Simulation summary

HSE06 gives Ir1 Mo1 Ti3(001) in Cmcm, no. 63 (4.4 Å film) a calculated bandgap energy of 0.00 eV.
PBEsol+D3 gives Au2 Hg1 S1 Se2 Si1 Te1 in Cm, no. 8 a calculated bandgap energy of 0.00 eV.
HSE06 gives the (10-10) surface of UBi2O6 in P-3m1 (10.0 Å film) a calculated bandgap energy of 3.10 eV.
PBEsol predicts that Ag2 Bi1 Sb1 Se4(110) in Imma, no. 74 (8.6 Å film) has a calculated bandgap energy of 0.00 eV.
PBEsol predicts that Cu1 Mg4 Rh3(100) in I4/mmm, no. 139 (8.7 Å film) has a calculated bandgap energy of 0.00 eV.
HISS predicts that Ga4 Ge1 La1 Rh1 Si1 in P4mm, no. 99 has a calculated bandgap energy of 0.00 eV.
LDA predicts that Al3 Cu2 Ni1(101) in P4/mmm, no. 123 (11.2 Å film) has a calculated bandgap energy of 0.00 eV.
r2SCAN predicts that the (110) surface of Ti5Fe4Rh in P4/mmm (8.3 Å film) (remark: doubtful) has a calculated bandgap energy of 0.00 eV.
HSE06 gives Ir1 Mg1 Ta1 Zn1(110) in F-43m, no. 216 (4.4 Å film) a calculated bandgap energy of 0.00 eV.
r2SCAN gives La3NOS2 in C2/m a calculated bandgap energy of 2.28 eV.
BEEF-vdW predicts that the (100) surface of Mg2Y2Cu in Ibam (12.7 Å film) has a calculated bandgap energy of 0.00 eV.
PBEsol gives Ni2 U1(10-10) in P63/mmc, no. 194 (4.2 Å film) a calculated bandgap energy of 0.00 eV. In the lab, bulk Ni2 U1 (hexagonal Laves, P63/mmc) shows a band gap of 0 eV (a metal, no gap).
HSE06 gives Au4 Ni1 Y5(110) in P4/mmm, no. 123 (7.5 Å film) a calculated bandgap energy of 0.00 eV.
HSE06 gives Al2 In3 N1 P4(010) in Cm, no. 8 (7.8 Å film) a calculated bandgap energy of 2.25 eV.
HSE12s gives ilmenite-type sodium manganese trichloride a calculated bandgap energy of 5.59 eV.
PBEsol predicts that a slab cut parallel to the (10-10) plane of Ni2 Rh1 Sc3 Sn3 (about 13 Å thick (on the ordered crystal's own axes)) has a calculated bandgap energy of 0.00 eV.